Computed values

* Tutton's salt K2Fe(SO4)2·6H2O: HSE sizes of the largest moments within atomic spheres (Fe) 3.47 μB
* Ca3MnCl8 (R-3m): HSE sizes of the largest moments within atomic spheres (Mn) 4.54 μB
* LiNi2TeO6 (R3): HSE sizes of the largest moments within atomic spheres (Ni) 1.70 μB
* Fe3Mn2O24P6W (R3, rhombohedral): HSE sizes of the largest moments within atomic spheres (Mn) 4.34 μB, sizes of the largest moments within atomic spheres (Fe) 4.07 μB, sizes of the largest moments within atomic spheres (W) 0.42 μB
* Li3Co(BO3)2 (P-1): HSE sizes of the largest moments within atomic spheres (Co) 2.93 μB, sizes of the largest moments within atomic spheres (O) 0.14 μB
* F5O2Rb3 (Cc, monoclinic): HSE sizes of the largest moments within atomic spheres (O) 0.56 μB, sizes of the largest moments within atomic spheres (F) 0.49 μB
* GaSe3Ti (Pnma, orthorhombic): HSE sizes of the largest moments within atomic spheres (Ti) 0.80 μB
* CaFeO4Sr (I4mm, tetragonal): HSE sizes of the largest moments within atomic spheres (Fe) 3.48 μB
* RbCeCoO4 (P21/m): HSE sizes of the largest moments within atomic spheres (Co) 2.77 μB, sizes of the largest moments within atomic spheres (O) 0.29 μB
* O4RhSr2 (I4/mmm, tetragonal): HSE sizes of the largest moments within atomic spheres (Rh) 0.53 μB, sizes of the largest moments within atomic spheres (O) 0.17 μB
* GeIrLi4O6 (C2, monoclinic): HSE sizes of the largest moments within atomic spheres (Ir) 0.50 μB, sizes of the largest moments within atomic spheres (O) 0.10 μB
* ordered Ni3Sn0.5Si0.5 (P4/mmm, tetragonal): HSE sizes of the largest moments within atomic spheres (Ni) 0.83 μB